We ran r2SCAN+U on KMnF4 [P21/c] and found that its energy above hull is 0.0 meV/atom and its density is 3.31 g/cm³. When Hf2Pt9Sb [P4/mmm] is calculated with r²SCAN, the interband ε2 (0.5 eV) is 17, the interband ε2 (0.75 eV) is 19, the interband ε2 (1 eV) is 20, the interband ε2 (1.25 eV) is 31, the interband ε2 (1.5 eV) is 29 and the interband ε2 (2 eV) is 30. We ran r2SCAN+rVV10 on Ba8RhP3Br4 [R-3m] and found that its electrons per atom (filled shells, Br 4p) is 5.8 and its band centre from the valence band top (filled shells, Br 4p) is -4.13 eV. We ran r²SCAN on RhMoP [P-62m, #189] and found that its mean Bader basin volume (Mo) is 13.7 Å³, its mean Bader basin volume (Rh) is 14.2 Å³ and its mean Bader basin volume (P) is 12.9 Å³. When MgB2S4 [P21/c, #14] is calculated with r2SCAN shifted to the HSE06 gap, the refractive index at 589 nm (nearly perpendicular to the bc plane) is 2.27, the refractive index at 589 nm (at 5° from c) is 2.27 and the refractive index at 589 nm (along b) is 2.32. When Sn3Au2Sr [C2/m, #12] is calculated with r²SCAN, the interband ε2 (0.5 eV) is 62, the interband ε2 (0.75 eV) is 46, the interband ε2 (1 eV) is 34, the interband ε2 (1.25 eV) is 29, the interband ε2 (1.5 eV) is 24 and the interband ε2 (2 eV) is 19. We ran r²SCAN on PtLaCaSi3 [Fmmm, #69] and found that its mean interband ε2 from 800 to 2500 nm is 23. We ran r²SCAN on Au5Mg4Ca [P4/mmm, #123] and found that its resistivity times mean free path along worst axis is 15.3 ×10⁻¹⁶ Ω m².